Calculated properties

a regular Si-Si bond near the interface of SiO2 on Si(001) (model 2), 1.9 Å into the Si from interface 1, total charge 0, reaction: Si-Si + H2O → Si-OH + H-Si by r²SCAN (remark: one path at one site in one model; not checked against measurements) => energy of the reaction-path starting point relative to the neutral site and H2O at infinite separation -0.17 eV, ΔE_TS vs. neutral site + H2O(g) 1.58 eV, final-state energy, E_FS, with the bare neutral site and H2O in the gas phase as the energy zero -0.62 eV
near-interface V_O for SiO2 on the polar c-plane faces of 4H-SiC, 0.9 Å into the amorphous SiO2 from interface 1, the Si face, (0001), of 4H-SiC against SiO2, total charge 0, reaction: Si-Si + H2O → Si-OH + H-Si by r2SCAN+rVV10 (remark: one path at one site in one model; the bonds that change differ from those named; an end point may not be fully relaxed; not checked against measurements) => energy of the reaction-path starting point relative to the neutral site and H2O at infinite separation -0.61 eV, final-state energy, E_FS, with the bare neutral site and H2O in the gas phase as the energy zero -0.81 eV